1. CoPtO2 in R-3m: PBEsol (remark: not checked against measurements) electron-phonon coupling constant λ 0.0621, transport electron-phonon coupling constant λ_tr (along a) 0.0644, transport electron-phonon coupling constant λ_tr (along c) 0.0582, logarithmic average phonon energy ω_log 16.7 meV